diamond cubic Si, S-vacancy complex (S_Si–v_Si), spin-1/2 center with charge +1, near-Cs symmetry
functional: HSE06
net spin on all the S atoms: 0.01 electrons
net spin on all the Si atoms: 0.99 electrons